Relaxed structures from a DFT study of B on S's site in Zn4SeS3 (P-43m)

They can include metastable forms and reference structures, such as a clean host or a free molecule. Learned potentials proposed many of the starting structures, and made any amorphous part.

A periodic cell (BS17Se6Zn24, charge +2, net moment 1 μB), relaxed in DD-RSH-CAM:
48
Lattice="-5.4591 -5.4591 5.4591 -5.4591 5.4591 5.4591 -5.4591 0 -10.9182" pbc="T T T"
Zn -6.804 -1.315 -9.5
Zn -9.464 -1.603 -6.872
Zn -7.223 1.107 -6.597
S -7.925 -2.809 -5.645
Se -5.353 0.097 -5.586
S -8.233 2.823 -5.522
Se -10.85 -5.196 -5.209
Se -10.644 -0.567 -4.913
Zn -6.621 -1.487 -4.249
Zn -9.473 1.506 -4.099
Zn -9.296 -3.615 -3.892
B -9.617 -1.444 -3.379
S -8.177 -0.178 -3.001
S -5.605 2.633 -2.767
S -10.874 2.731 -2.789
S -2.733 -0.053 -2.675
Zn -12.149 1.252 -1.529
Zn -9.463 4.066 -1.49
Zn -6.832 -4.091 -1.391
Zn -4.085 -1.426 -1.367
Zn -6.945 1.326 -1.357
Zn -9.68 -1.789 -1.318
Se -10.84 -0.115 -0.043
Se -5.532 -0.048 0.004
S -8.242 2.696 -0.015
S -8.165 -2.815 0.058
Zn -6.897 -1.422 1.426
Zn -12.339 -1.344 1.393
Zn -9.522 1.324 1.396
Zn -4.216 1.379 1.447
Zn -6.909 4.041 1.383
Zn -9.502 -4.085 1.489
S -2.858 -0.044 2.72
S -13.644 0.074 2.688
S -10.878 2.682 2.726
S -5.533 -2.752 2.768
S -8.226 -0.08 2.803
S -5.511 2.755 2.828
Zn -7.128 1.577 3.92
Zn -9.692 -1.488 4.019
Zn -6.857 -4.128 4.114
S -8.369 -2.854 5.401
Se -10.924 -0.031 5.487
S -8.182 2.753 5.556
Zn -7.402 -1.24 6.599
Zn -9.598 1.431 6.888
S -8.29 0.006 8.231
Zn -9.689 -1.242 9.645

A periodic cell (BS17Se6Zn24, charge +1), relaxed in DD-RSH-CAM:
48
Lattice="-5.4591 -5.4591 5.4591 -5.4591 5.4591 5.4591 -5.4591 0 -10.9182" pbc="T T T"
Zn -6.659 1.326 -7.197
S -8.155 2.618 -5.651
S -8.042 -2.652 -5.569
Se -10.865 -0.011 -5.439
Se -5.558 0.046 -5.319
Zn -9.24 -4.24 -4.561
Zn -9.429 1.426 -4.086
Zn -6.878 -1.384 -3.933
S -10.848 2.781 -2.802
S -8.23 0.021 -2.69
S -2.73 -0.035 -2.681
S -5.499 2.719 -2.695
S -8.834 -4.773 -2.365
B -10.184 -3.467 -2.156
Zn -9.494 -1.584 -1.554
Zn -12.207 1.411 -1.511
Zn -4.085 -1.422 -1.381
Zn -6.929 1.407 -1.362
Zn -9.678 4.109 -1.293
Zn -6.9 -3.876 -1.242
Se -10.872 -0.019 -0.094
Se -5.483 0.009 -0.018
S -8.255 2.773 -0.014
S -8.179 -2.626 0.223
Zn -11.996 -1.792 0.985
Zn -1.428 -1.416 1.391
Zn -9.545 1.392 1.396
Zn -4.092 1.388 1.371
Zn -6.902 4.058 1.397
Zn -9.484 -4.087 1.469
Zn -6.827 -1.301 1.502
S -2.761 -0.019 2.664
S -5.482 2.716 2.688
S -5.447 -2.708 2.754
S -8.202 0.067 2.781
S -10.94 2.695 2.761
Zn -6.861 -4.04 4.01
Zn -4.038 -1.388 4.026
Zn -9.575 -1.345 4.016
Zn -4.068 4.001 3.999
Zn -6.834 1.428 4.085
S -8.238 -2.741 5.404
Se -10.989 0.006 5.444
Se -5.491 5.415 5.39
S -8.201 2.712 5.47
Zn -7.157 -1.141 6.58
Zn -9.591 1.422 6.834
S -8.223 0.034 8.198

A periodic cell (BS17Se6Zn24, net moment 1 μB), relaxed in DD-RSH-CAM with forces of up to 0.15 eV/Å left:
48
Lattice="-5.4591 -5.4591 5.4591 -5.4591 5.4591 5.4591 -5.4591 0 -10.9182" pbc="T T T"
Zn -6.878 -1.346 -9.462
Zn -7.041 1.717 -7.056
Zn -9.535 -1.412 -6.791
Se -5.474 0.243 -5.714
S -8.058 -2.711 -5.517
S -8.307 2.745 -5.419
Se -10.924 -5.31 -5.302
Se -11.009 -0.234 -5.242
Zn -6.748 -1.274 -4.209
Zn -9.378 -3.815 -3.96
Zn -9.566 1.323 -4.033
Zn -12.511 -1.721 -3.842
S -8.129 -0.035 -2.779
S -5.465 2.711 -2.771
B -10.827 -2.736 -2.735
S -2.738 -0.015 -2.737
S -10.916 2.733 -2.733
Zn -9.368 -1.628 -1.533
Zn -9.503 4.127 -1.469
Zn -4.055 -1.438 -1.414
Zn -12.262 1.32 -1.428
Zn -6.873 1.407 -1.424
Se -10.82 -0.131 -0.123
S -8.085 -2.778 0.016
Se -5.497 -0.035 -0.032
S -8.214 2.754 -0.043
Zn -12.296 -1.402 1.333
Zn -9.508 1.345 1.328
Zn -9.506 -4.066 1.357
Zn -6.841 -1.408 1.434
Zn -4.176 1.371 1.413
Zn -6.869 4.017 1.416
S -10.892 2.748 2.623
S -13.569 0.032 2.675
S -8.186 -0.008 2.746
S -5.456 -2.741 2.768
S -2.821 0.031 2.765
S -5.516 2.695 2.833
Zn -9.549 -1.412 4.034
Zn -12.228 1.389 4.028
Zn -6.88 -4.073 4.086
Zn -6.864 1.296 4.193
Zn -4.19 4.135 4.17
S -8.301 -2.791 5.449
Se -10.897 -0.026 5.487
S -8.178 2.74 5.504
Zn -9.512 1.393 6.891
S -8.248 -0.056 8.242

A periodic cell (BS17Se6Zn24, charge -1, net moment 2 μB), relaxed in DD-RSH-CAM with forces of up to 0.11 eV/Å left:
48
Lattice="-5.4591 -5.4591 5.4591 -5.4591 5.4591 5.4591 -5.4591 0 -10.9182" pbc="T T T"
Zn -6.851 -1.354 -9.501
Zn -6.899 1.635 -7.09
Zn -9.539 -1.396 -6.79
Se -5.497 0.114 -5.591
S -8.134 -2.736 -5.472
S -8.243 2.723 -5.459
Se -10.876 -5.343 -5.336
Se -11.01 -0.108 -5.347
Zn -6.805 -1.336 -4.147
Zn -9.546 1.356 -4.075
Zn -9.473 -3.826 -3.835
Zn -12.359 -1.624 -3.819
S -8.146 0 -2.764
B -10.917 -2.738 -2.737
S -2.729 0.001 -2.736
S -10.917 2.725 -2.736
Zn -9.477 -1.626 -1.647
Zn -6.829 -4.071 -1.416
Zn -4.058 -1.416 -1.417
Zn -12.286 1.357 -1.391
Zn -6.861 1.411 -1.425
Zn -9.524 4.102 -1.426
Zn -15.03 -1.333 -1.323
Se -10.822 -0.11 -0.119
S -8.145 -2.741 -0.01
Se -5.473 -0.009 -0.02
S -8.195 2.743 -0.018
Zn -9.519 -4.073 1.345
Zn -12.296 -1.4 1.322
Zn -9.533 1.353 1.334
Zn -6.856 -1.408 1.404
Zn -4.088 1.386 1.405
Zn -6.856 4.042 1.41
S -10.908 -2.731 2.698
S -13.589 -0.017 2.702
S -8.189 0.006 2.724
S -2.785 -0.013 2.749
S -10.902 2.728 2.673
S -5.466 -2.732 2.753
S -5.47 2.725 2.779
Zn -9.519 -1.408 4.048
Zn -6.856 -4.074 4.105
Zn -6.842 1.35 4.116
S -8.229 -2.743 5.46
Se -10.906 -0.008 5.467
S -8.178 2.741 5.468
Zn -9.516 1.411 6.874
S -8.227 0.005 8.214

A periodic cell (BS17Se6Zn24, charge -3), relaxed in DD-RSH-CAM:
48
Lattice="-5.4591 -5.4591 5.4591 -5.4591 5.4591 5.4591 -5.4591 0 -10.9182" pbc="T T T"
Zn -6.837 -1.363 -9.521
S -8.196 -0.043 -8.172
Zn -6.629 1.568 -7.064
Zn -9.507 -1.393 -6.805
S -8.206 -2.777 -5.466
S -8.178 2.684 -5.471
Se -5.498 -0.044 -5.425
Zn -6.942 -1.418 -4.053
Zn -9.499 1.389 -4.074
Zn -9.741 -3.891 -3.863
Zn -12.075 -1.581 -3.852
B -10.915 -2.75 -2.735
S -5.493 -2.723 -2.689
S -8.191 0.016 -2.692
S -2.732 -0.021 -2.739
S -10.921 2.715 -2.74
Zn -9.759 -1.585 -1.61
Zn -6.952 -4.063 -1.403
Zn -14.893 -1.409 -1.42
Zn -4.075 -1.398 -1.393
Zn -12.325 1.391 -1.387
Zn -6.862 1.416 -1.436
Zn -9.54 4.089 -1.411
S -8.19 -2.698 0.024
Se -16.327 -0.037 -0.04
Se -10.876 0.018 0.006
Se -5.47 0.019 0.006
S -8.182 2.744 0.004
Zn -9.524 -4.076 1.344
Zn -12.332 -1.4 1.338
Zn -6.867 -1.416 1.412
Zn -9.558 1.434 1.403
Zn -3.966 1.388 1.387
Zn -6.834 4.06 1.392
S -10.903 -2.724 2.701
S -13.637 -0.047 2.708
S -8.192 0.033 2.72
S -5.417 2.725 2.684
S -5.47 -2.731 2.755
Zn -9.506 -1.415 4.044
Zn -6.821 1.427 4.044
Zn -6.854 -4.084 4.106
S -8.182 -2.704 5.426
Se -10.92 0.02 5.433
Se -5.494 0.029 5.451
S -8.191 2.734 5.451
Zn -9.52 1.408 6.885
S -8.173 0.026 8.145

A periodic cell (BS17Se6Zn24, charge -2, net moment 1 μB), relaxed in DD-RSH-CAM:
48
Lattice="-5.4591 -5.4591 5.4591 -5.4591 5.4591 5.4591 -5.4591 0 -10.9182" pbc="T T T"
Zn -6.832 -1.331 -9.49
S -8.16 0.052 -8.153
Zn -6.755 1.771 -6.944
Zn -9.476 -1.353 -6.84
S -8.109 -2.735 -5.536
Se -5.515 0.054 -5.496
Se -10.869 -5.416 -5.439
S -8.26 2.725 -5.396
Zn -6.877 -1.364 -4.083
Zn -4.076 1.359 -4.074
Zn -9.622 -3.706 -4.004
Zn -12.217 -1.768 -3.976
Zn -9.543 1.317 -4.04
S -5.486 2.725 -2.76
B -10.899 -2.735 -2.737
S -5.471 -2.731 -2.736
S -8.222 -0.061 -2.679
S -2.729 -0.042 -2.731
S -10.913 2.721 -2.734
Zn -9.631 -1.756 -1.466
Zn -6.895 -4.077 -1.413
Zn -14.962 -1.371 -1.386
Zn -4.073 -1.42 -1.388
Zn -12.289 1.319 -1.435
Zn -6.896 1.384 -1.439
Zn -9.545 4.133 -1.431
Se -10.859 -0.055 -0.03
Se -5.475 0.003 0
S -8.206 2.752 -0.03
S -8.133 -2.763 0.081
Zn -12.355 -1.353 1.377
Zn -6.839 -1.401 1.439
Zn -9.544 1.401 1.364
Zn -4.03 1.379 1.402
Zn -6.848 4.038 1.382
S -13.677 0.049 2.682
S -8.187 0.031 2.731
S -5.451 2.725 2.727
S -5.43 -2.73 2.753
Zn -9.542 -1.4 4.017
Zn -6.844 -4.093 4.066
Zn -6.827 1.397 4.1
S -8.246 -2.761 5.376
Se -5.519 -0.07 5.49
Se -10.906 0.007 5.453
S -8.174 2.753 5.482
Zn -9.483 1.385 6.891
S -8.158 -0.065 8.131

A periodic cell (BS17Se6Zn24, charge -1), relaxed in DD-RSH-CAM:
48
Lattice="-5.4591 -5.4591 5.4591 -5.4591 5.4591 5.4591 -5.4591 0 -10.9182" pbc="T T T"
Zn -6.835 -1.305 -9.475
S -8.14 0.132 -8.142
Zn -9.455 -1.321 -6.865
Zn -6.837 1.877 -6.872
S -8.049 -2.698 -5.585
Se -5.512 0.135 -5.551
Se -10.868 -5.341 -5.39
Se -10.984 -0.131 -5.392
S -8.317 2.764 -5.35
Zn -9.536 -3.603 -4.079
Zn -12.302 -1.857 -4.057
Zn -6.824 -1.326 -4.114
Zn -9.563 1.289 -4.013
Zn -4.078 1.357 -4.043
S -5.523 2.721 -2.763
B -10.895 -2.719 -2.741
S -8.235 -0.121 -2.686
S -2.729 -0.055 -2.733
S -10.913 2.732 -2.735
Zn -12.265 1.287 -1.462
Zn -9.54 4.158 -1.45
Zn -6.837 -4.078 -1.417
Zn -9.543 -1.841 -1.39
Zn -4.062 -1.438 -1.385
Zn -15.013 -1.334 -1.361
Zn -6.92 1.361 -1.439
Se -10.848 -0.112 -0.064
S -8.221 2.759 -0.056
Se -5.485 -0.013 -0.011
S -8.086 -2.806 0.115
Zn -9.53 1.379 1.332
Zn -12.374 -1.32 1.4
Zn -4.085 1.378 1.406
Zn -6.856 4.02 1.378
Zn -6.816 -1.398 1.459
S -8.186 0.023 2.73
S -13.694 0.128 2.671
S -10.908 2.73 2.684
S -5.392 -2.734 2.756
S -5.473 2.723 2.765
Zn -6.839 -4.1 4.034
Zn -9.563 -1.398 3.996
Zn -6.842 1.371 4.133
S -8.291 -2.807 5.339
Se -10.893 -0.011 5.463
S -8.157 2.76 5.507
Zn -9.458 1.363 6.89
S -8.142 -0.122 8.134

A periodic cell (BS17Se6Zn24, charge +1, net moment 2 μB), relaxed in DD-RSH-CAM:
48
Lattice="-5.4591 -5.4591 5.4591 -5.4591 5.4591 5.4591 -5.4591 0 -10.9182" pbc="T T T"
S -8.09 0.093 -8.243
Zn -6.594 1.419 -6.972
S -8.082 -2.655 -5.607
S -8.154 2.646 -5.59
Se -10.843 0.002 -5.488
Se -5.543 -0.018 -5.292
Zn -9.63 -3.841 -4.462
Zn -9.453 1.391 -4.053
Zn -6.926 -1.442 -3.954
S -10.856 2.771 -2.789
S -8.29 -0.076 -2.67
S -2.739 -0.04 -2.714
S -5.536 2.706 -2.683
S -8.734 -4.907 -2.445
B -10.056 -3.579 -2.337
Zn -12.246 1.406 -1.504
Zn -9.581 -1.642 -1.427
Zn -4.081 -1.431 -1.395
Zn -6.951 1.337 -1.371
Zn -6.906 -3.93 -1.251
Zn -9.645 4.087 -1.289
Se -10.907 -0.027 -0.078
Se -5.458 0.005 -0.011
S -8.24 2.735 -0.012
S -8.183 -2.654 0.207
Zn -12.103 -1.675 1.113
Zn -1.387 -1.377 1.374
Zn -9.546 1.385 1.4
Zn -4.057 1.4 1.372
Zn -6.89 4.042 1.387
Zn -9.516 -4.084 1.464
Zn -6.821 -1.308 1.488
S -5.417 -2.688 2.744
S -5.46 2.719 2.687
S -8.204 0.053 2.774
S -10.951 2.679 2.761
Zn -6.843 -4.066 3.975
Zn -9.582 -1.364 4.012
Zn -3.964 -1.319 3.956
Zn -4.041 4.02 3.997
Zn -6.837 1.442 4.07
S -8.22 -2.753 5.366
Se -5.461 5.427 5.358
Se -10.969 0.001 5.453
S -8.184 2.731 5.474
Zn -7.13 -1.144 6.518
Zn -9.567 1.427 6.832
S -8.19 0.007 8.16

A periodic cell (BS17Se6Zn24, net moment 3 μB), relaxed in DD-RSH-CAM:
48
Lattice="-5.4591 -5.4591 5.4591 -5.4591 5.4591 5.4591 -5.4591 0 -10.9182" pbc="T T T"
S -8.181 0.005 -8.18
Zn -9.517 -1.401 -6.857
Zn -6.818 1.454 -6.914
Zn -9.524 4.06 -6.841
S -8.196 -2.737 -5.453
Se -5.469 0.017 -5.489
S -8.182 2.72 -5.463
Se -10.918 -5.45 -5.436
Se -10.929 -0.036 -5.439
Zn -6.857 -1.393 -4.078
Zn -9.523 1.389 -4.067
Zn -9.568 -4.005 -4.011
Zn -12.279 -1.462 -4.001
B -10.92 -2.734 -2.73
S -13.645 -0.023 -2.727
S -8.201 -0.019 -2.739
S -2.73 0.004 -2.727
S -10.919 2.726 -2.728
S -5.464 2.719 -2.733
Zn -9.564 -1.46 -1.461
Zn -6.858 -4.066 -1.407
Zn -4.063 -1.409 -1.409
Zn -12.324 1.389 -1.398
Zn -6.864 1.381 -1.404
Zn -9.517 4.06 -1.403
S -8.199 -2.735 -0.019
Se -10.915 -0.029 -0.025
Se -5.454 -0.005 0.001
S -8.191 2.717 -0.006
Zn -9.521 -4.065 1.389
Zn -12.324 -1.397 1.397
Zn -6.862 -1.409 1.387
Zn -1.405 -1.404 1.404
Zn -9.518 1.374 1.386
Zn -4.064 1.398 1.409
Zn -6.866 4.051 1.403
S -5.461 -2.735 2.728
S -13.663 0.01 2.717
S -8.188 -0.017 2.731
S -10.917 2.719 2.71
S -5.47 2.724 2.743
Zn -6.861 -4.06 4.07
Zn -9.525 -1.409 4.066
Zn -6.864 1.378 4.074
S -8.187 -2.729 5.474
Se -10.922 -0.006 5.463
S -8.194 2.723 5.46
Zn -9.517 1.386 6.862

A periodic cell (BS17Se6Zn24, charge +4, atomic moments summing to 0.5 μB), relaxed in r2SCAN with forces of up to 0.11 eV/Å left:
48
Lattice="-5.4591 -5.4591 5.4591 -5.4591 5.4591 5.4591 -5.4591 0 -10.9182" pbc="T T T"
Zn -9.427 3.961 -6.948
Zn -9.756 -1.708 -6.524
Zn -7.088 1.254 -6.547
Se -5.392 0.063 -5.477
S -8.031 -2.667 -5.431
Se -10.873 0.038 -5.41
S -8.226 2.808 -5.374
Se -11.003 -5.216 -5.241
Zn -9.023 -4.301 -4.254
Zn -6.697 -1.332 -3.982
Zn -9.486 1.409 -3.964
Zn -12.246 3.884 -4.034
S -8.095 0.042 -2.739
S -2.727 0.018 -2.74
S -10.844 2.744 -2.678
S -13.658 0.08 -2.616
Zn -6.724 -4.026 -1.366
Zn -4.003 -1.368 -1.373
Zn -12.187 1.417 -1.37
Zn -6.822 1.455 -1.36
Zn -9.465 4.085 -1.371
Zn -9.094 -1.089 -1.076
S -8.081 -2.757 0.035
Se -10.869 -0.021 0.02
Se -5.444 0.006 -0.013
S -8.17 2.747 0.003
B -1.47 1.379 1.337
Zn -9.471 -4.015 1.404
Zn -12.231 -1.407 1.442
Zn -6.819 -1.357 1.401
Zn -9.479 1.446 1.403
Zn -4.339 1.465 1.443
Zn -6.902 4.089 1.376
S -2.507 0.284 2.502
S -10.88 -2.752 2.731
S -5.401 -2.683 2.702
S -8.129 0.027 2.722
S -13.518 -0.016 2.816
S -10.83 2.754 2.758
S -5.541 2.809 2.813
Zn -6.813 -4.056 3.829
Zn -9.745 -1.123 3.784
Zn -6.884 1.403 4.098
Se -10.852 -0.012 5.529
S -8.16 2.747 5.487
S -7.976 -2.929 5.696
Zn -7.111 -1.076 6.702
Zn -9.471 1.436 6.863

A periodic cell (BS17Se6Zn24, charge +4, atomic moments summing to 0.5 μB), relaxed in r2SCAN with forces of up to 0.12 eV/Å left:
48
Lattice="-5.4591 -5.4591 5.4591 -5.4591 5.4591 5.4591 -5.4591 0 -10.9182" pbc="T T T"
Zn -7.24 1.055 -6.52
Se -5.418 0.033 -5.473
S -8.219 2.777 -5.455
Se -10.833 -0.163 -5.277
S -8.418 -2.47 -5.209
Zn -9.272 -4.36 -4.251
B -9.476 -1.32 -4.117
Zn -6.575 -1.435 -4.001
Zn -9.594 1.631 -4.049
S -8.422 -0.223 -2.964
S -2.752 -0.025 -2.69
S -10.963 2.798 -2.676
Zn -12.052 1.094 -1.712
Zn -6.832 -4.08 -1.368
Zn -4.026 -1.421 -1.364
Zn -9.491 4.049 -1.364
Zn -9.258 -1.199 -1.066
Zn -6.591 1.695 -1.107
S -8.17 -2.799 0.033
Se -5.488 -0.064 0
Se -0.064 0.012 0.044
S -8.229 2.727 0.046
Se -10.962 -0.013 0.052
Zn -6.881 -1.425 1.417
Zn -1.438 -1.407 1.409
Zn -4.148 1.381 1.41
Zn -9.489 -4.087 1.458
Zn -12.324 -1.443 1.46
Zn -9.495 1.372 1.45
Zn -6.897 4.074 1.451
S -5.536 -2.791 2.716
S -10.907 -2.743 2.705
S -2.788 -0.014 2.706
S -8.193 -0.054 2.755
S -13.617 -0.036 2.783
S -10.859 2.663 2.804
S -5.494 2.7 2.757
Zn -4.157 -1.439 3.847
Zn -7.028 1.514 3.938
Zn -6.901 -4.082 4.062
Zn -9.57 -1.396 4.058
Zn -4.179 4.037 4.09
S -8.279 -2.807 5.433
Se -10.954 -0.05 5.479
S -8.189 2.69 5.52
Zn -7.326 -1.163 6.587
Zn -9.613 1.398 6.83
S -8.305 0.007 8.24

A periodic cell (BS17Se6Zn24, charge +2, atomic moments summing to 0.6 μB), relaxed in r2SCAN:
48
Lattice="-5.4591 -5.4591 5.4591 -5.4591 5.4591 5.4591 -5.4591 0 -10.9182" pbc="T T T"
Zn -6.841 -1.355 -9.499
Zn -7.347 1.226 -6.573
Se -5.138 0.572 -6.026
S -8.124 -2.712 -5.517
Se -10.899 0.006 -5.44
S -8.343 2.821 -5.361
Zn -9.726 -3.754 -4.191
Zn -9.593 1.396 -3.956
Zn -7.007 -1.628 -3.853
S -2.784 0.023 -2.782
S -5.532 2.764 -2.755
S -13.687 0.029 -2.684
S -8.183 -0.042 -2.75
S -10.94 2.771 -2.68
B -9.595 -3.979 -2.147
Zn -9.311 -1.838 -1.562
Zn -4.028 -1.375 -1.396
Zn -12.24 1.324 -1.385
Zn -6.872 1.385 -1.402
Zn -9.434 3.968 -1.417
Zn -6.669 -3.964 -1.238
Se -10.794 -0.182 -0.189
Se -5.423 0.045 -0.026
S -8.184 2.71 0.006
S -7.949 -2.636 0.167
Zn -12.254 -1.36 1.285
Zn -9.505 1.281 1.305
Zn -9.434 -3.881 1.419
Zn -4.124 1.47 1.394
Zn -6.884 4.093 1.387
Zn -6.739 -1.248 1.518
S -2.806 0.02 2.701
S -10.827 2.704 2.679
S -5.5 2.767 2.744
S -5.446 -2.721 2.773
S -8.19 0.04 2.773
S -13.611 0.18 2.911
Zn -6.903 -4.066 3.997
Zn -9.562 -1.394 4.004
Zn -4.072 -1.41 4.047
Zn -6.88 1.454 4.085
Zn -4.156 4.115 4.054
S -8.237 -2.743 5.411
Se -5.505 -5.38 5.469
Se -10.842 -0.022 5.514
S -8.171 2.782 5.495
Zn -7.259 -1.063 6.524
Zn -9.518 1.474 6.877

A periodic cell (BS17Se6Zn24, atomic moments summing to 0.6 μB), relaxed in r2SCAN:
48
Lattice="-5.4591 -5.4591 5.4591 -5.4591 5.4591 5.4591 -5.4591 0 -10.9182" pbc="T T T"
Zn -6.869 -1.338 -9.469
Zn -6.95 1.685 -6.986
Zn -9.535 -1.386 -6.811
Se -5.475 0.14 -5.604
S -8.094 -2.709 -5.499
S -8.287 2.753 -5.415
Se -10.894 -5.278 -5.271
Se -11.001 -0.123 -5.341
Zn -6.768 -1.325 -4.15
Zn -9.564 1.343 -4.046
Zn -9.406 -3.725 -3.873
Zn -12.419 -1.657 -3.905
S -8.159 -0.044 -2.769
S -5.468 2.723 -2.762
B -10.976 -2.728 -2.736
S -2.719 -0.001 -2.723
S -10.918 2.737 -2.729
Zn -9.398 -1.71 -1.6
Zn -4.05 -1.425 -1.418
Zn -12.283 1.345 -1.426
Zn -6.87 1.39 -1.427
Zn -9.508 4.116 -1.443
Zn -15.057 -1.297 -1.298
Se -10.838 -0.164 -0.171
S -8.107 -2.779 0.008
Se -5.465 -0.012 -0.021
S -8.197 2.744 -0.044
Zn -12.305 -1.387 1.348
Zn -9.499 1.327 1.301
Zn -9.509 -4.072 1.379
Zn -6.835 -1.404 1.408
Zn -4.122 1.395 1.422
Zn -6.867 4.038 1.409
S -10.872 2.714 2.64
S -13.596 0.043 2.689
S -8.188 -0.012 2.722
S -5.449 -2.734 2.752
S -2.778 0.044 2.775
S -5.488 2.741 2.811
Zn -9.547 -1.402 4.038
Zn -12.239 1.385 4.035
Zn -6.86 -4.057 4.097
Zn -6.866 1.355 4.123
S -8.272 -2.761 5.443
Se -10.903 -0.011 5.476
S -8.169 2.756 5.491
Zn -9.504 1.406 6.873
S -8.224 -0.028 8.213
